Simulation summary

- PtNi3Ge2Si2 in Pm: PET-OMat-S (machine-learned potential) bulk modulus 145 GPa